First-principles data

compound	space group	measured	method	remark	result
L12 PtFe3	-	ordered moment = 2.7 μB (Cu3Au type, for Fe, 4.2 K, atomically ordered)	DFT (PBEsol)	-	mean density of states in a window of roughly ±0.2 eV centred on EF 1.181 states/eV per atom; average band velocity magnitude at EF 3.118 10⁵ m/s; spin polarization around the Fermi energy -33.53 %; largest atomic spin magnetic moment 2.617 μ_B
radium magnesium fluoride (Ra2MgF6)	I4/mmm, #139	-	DFT (PBEsol)	-	calculated band gap 6.42 eV
MoIr2CuAl4	P4mm	-	PBEsol+DMFT	-	long-time d-shell moment in the paramagnet (maximum over sites) 0.492 μ_B; highest instantaneous on-site magnetic moment of the d electrons 1.823 μ_B; quasiparticle mass enhancement 1.287
NaSbS3	Cmc21, #36	-	r²SCAN+D3(BJ)	doubtful: it relaxed to a cell whose proportions differ from the given one's by over 8%	formation enthalpy -0.51 eV per atom